First-principles data

With r²SCAN+rVV10, we obtain for the ligand transfer F* + Al(NMe2)3 → NMe2* + AlF(NMe2)2, which hands NMe2 to the added Al atom (originally bonded to 5 F) on α-AlF$_{3}$(01-12) + 1 AlF$_{3}$ (1.92 nm² cell) a zero-point energy correction to the pre-reaction adsorption energy of 0 eV.
Calculations on the recoil ejection of N from the surface of TiN(100) slab, bare before N was replaced by 3 Cl at 2.8 per nm² (kick along the outward normal to the N atom, which has 4 N-Ti bonds to the surface and lies 2.65 Å below the highest atom, 0.71 nm² cell at 0 K, one trajectory after a recoil of 11.79 eV) with r²SCAN molecular dynamics yield a N rise (t = 4.3 fs) of 0.54 Å, a N rise (t = 9.02 fs) of 1.07 Å, a N rise (t = 13.7 fs) of 1.51 Å, a N rise (t = 20.72 fs) of 2.03 Å, a N rise (t = 29.36 fs) of 2.51 Å and a N rise (t = 44.13 fs) of 3.04 Å.
Calculations on F incorporated on the N sublattice next to Fe incorporated on the Ga sublattice in gallium nitride (in its lowest form at each charge) with DFT (r2SCAN) (remark: not checked against measurements) yield a transition level ε(1+/2+) measured from the VBM of 0.72 eV, a ∂(ε(+2/+1) − E$_{VBM}$)/∂P of 1 meV/GPa and a shift per unit pressure of the (+2/+1) trap depth measured from the conduction band edge, E$_{C}$ − E$_{T}$ of 34 meV/GPa.
With HISS, we obtain for the Si–vacancy pair in diamond (carbon) (net spin 1 μB at charge -1 and 0 μB at charge -2) a mass-weighted lattice relaxation ΔQ between the -1 and -2 charge states of 0.68 amu^½ Å and a maximum atomic displacement between charge states -1 and -2 of 0.10 Å.
Calculations on adsorbed Br* on the (110) facet of molybdenum (No. 229) (unreconstructed, with the step along [1-11], on the vicinal (5 4 -1) surface with terraces 11.5 Å wide, one Br per 8.1 Å of step, with Br at the step, bonded to 2 Mo of the terrace and 1 Mo of the step's edge) with DFT-PBEsol (remark: not checked against measurements; on a coarse k-mesh; may be a saddle) yield an energy relative to the most stable step site of 0.29 eV.
With binary-encounter-Bethe (BEB) theory on G0W0 levels//ωB97X-D3(BJ), we obtain for gaseous LaCp2 (name: bis(cyclopentadienyl)lanthanum) (remark: not checked against measurements) an electron-impact ionization rate constant (Maxwellian EEDF, T$_{e}$ = 2 eV) of 6.2e-15 m³/s, an electron-impact ionization rate constant (Maxwellian EEDF, T$_{e}$ = 3 eV) of 2.3e-14 m³/s, an electron-impact ionization rate constant (Maxwellian EEDF, T$_{e}$ = 5 eV) of 8.3e-14 m³/s and an electron-impact ionization rate constant (Maxwellian EEDF, T$_{e}$ = 10 eV) of 3e-13 m³/s.
Calculations on interstitial O near the a-Al$_{2}$O$_{3}$/a-InGaZnO$_{4}$ interface (4.4 Å into the amorphous InGaZnO4 from interface 1, bonded to 2 O at charge +2, bonded to 2 Ga + 1 Zn at charge -2) with hybrid DFT (HSE06) (remark: one site in one model; the defect moves or rebonds away from this site) yield a total spin magnetisation in charge state 0 of 0.00 μ_B, a nearest-neighbour distance of the O atom (O–Ga), q = 0 of 1.846 Å and an intrinsic atomic orbital charge, O atom, q = 0 of -0.93 e.
Calculations on Nb on Zn's site in zinc-blende ZnSe (F-43m) (with the pure elements as reservoirs) with r²SCAN with HSE06 band edges (remark: not checked against measurements) yield a formation energy ΔE$_{f}$ with the Fermi level at the center of the bandgap of 1.48 eV and an equilibrium charge state for a mid-gap Fermi level of 1 e.
With r²SCAN+rVV10//rev-vdW-DF2, we obtain for the elementary step RuCl₄* → RuCl₃* + Cl* on RuSi(110) (CsCl structure, Ru/Si termination) precovered with 14.4 Si nm⁻² (slab area 0.97 × 10⁻¹⁴ cm² per cell) (remark: the same calculation in rev-vdW-DF2 missed its lab check on clean surfaces' barriers; the surface itself rearranges; the layer rearranges into a higher form than its reference, and a lower one may exist; an adsorbed state may be short-lived; no saddle was found on the path; may be bound too weakly, as this method favours another spin; further bonds break past the saddle) a peak energy of the proposed pathway relative to the adsorbed products at infinite separation of 4.57 eV.
Calculations on N on Si's site with added H near the interface of Si3N4 on Si(001) (4.3 Å into the Si from interface 1) with DFT (r2SCAN) (remark: one site in one model; a metastable level in HSE06; the same calculation in HSE06 missed its lab check) yield an energy of the +2/+1 charge transition level above the valence-band maximum of silicon of 0.19 eV.
Calculations on Ba- and Ta-codoped o-Hf$_{0.5}$Zr$_{0.5}$O$_{2}$ (Pca2₁), Ba at 3.12% and Ta at 6.25% of the cation sublattice (stress-free, one quasi-random Zr15Hf14Ta2BaO64 cell, uniform polarization reversal through the tetragonal structure) with DFT (r2SCAN) (remark: not checked against measurements) yield an energy of the switched state relative to the initial state, with the dopant sites unchanged of -8.1 meV per formula unit and a P$_{s}$ along c (ΔP/2) of 51.6 μC/cm².
Calculations on aluminum arsenide (No. 216) (in biaxial tension in (100), equal strains in the plane, free along its normal) with DFT (r2SCAN) yield a mean in-plane Cauchy stress at a biaxial strain of 12% of 10.2 GPa, a mean in-plane Cauchy stress at a biaxial strain of 14% of 11.4 GPa, a mean in-plane Cauchy stress at a biaxial strain of 16% of 12.5 GPa, a mean in-plane Cauchy stress at a biaxial strain of 18% of 13.5 GPa, a mean in-plane Cauchy stress at a biaxial strain of 20% of 14.2 GPa and a mean in-plane Cauchy stress at a biaxial strain of 22% of 14.7 GPa.
Calculations on the reaction Mo(CO)₆(g) + 4 Si₂Cl₆(g) → MoSi₂(s) + 6 SiCl₄(g) + 6 CO(g), per Mo(CO)₆ consumed with optB88-vdW//rev-vdW-DF2 (remark: this method missed its lab check, putting depositions too far uphill) yield a ΔE$_{elec}$ of reaction of 3.79 eV, a reaction free energy at 200 °C with each gas at 1 bar of -0.98 eV, a reaction free energy at 300 °C with each gas at 1 bar of -1.88 eV and a reaction free energy at 400 °C with each gas at 1 bar of -2.75 eV.
Calculations on a (001)-oriented rock-salt MgO/ZnO superlattice (2 and 1 cation planes in turn, stress-free, space group I4/mmm, pseudocubic axes a ≤ b) with PBEsol on r²SCAN+rVV10 geometries (remark: not checked against measurements) yield an average BEC of Mg along a of 1.98 e, a ⟨Z*$_{bb}$⟩ of Mg of 1.98 e, an average dynamical effective charge of magnesium in the c direction of 2.07 e, an average BEC of Zn along a of 2.36 e, a ⟨Z*$_{bb}$⟩ of Zn of 2.36 e and an average dynamical effective charge of zinc in the c direction of 2.17 e.
With rev-vdW-DF2, we obtain for IrCl₃ on NH/Ir(111) at a precoverage of 7.8 NH/nm² (slab area 1.03 × 10⁻¹⁴ cm² per cell) (remark: the layer rearranges into a higher form than its reference, and a lower one may exist; an adsorbed state may be short-lived; the layer has a lower arrangement that the search missed) a shortest bond from adsorbate Ir to surface Ir of 2.46 Å, a shortest interfacial Cl–Ir bond, adsorbate Cl to surface Ir of 2.48 Å and a longest Ir-Cl bond length in the adsorbate of 2.45 Å.
With RPBE//rev-vdW-DF2, we obtain for the reaction Ni(Me-amd)* → Ni(CH3NC(CH3)NCH2)* + H* on Ni/Si-terminated NiSi(010) (axes b < a < c) (Me-amd: N,N'-dimethylacetamidinate) (remark: this method puts whole depositions too far uphill) a reaction energy with each species adsorbed separately of -0.56 eV.